formula  space group  system  functional  E_surf [J m⁻²]
(10-10) Yb3AuIn3Ge2 surface  P-62m  slab thickness = 18.9 Å  PBEsol  0.93